* Be4FePb (F-43m): PET-OMat-S (machine-learned potential) ΔE_f 0.28 eV atom⁻¹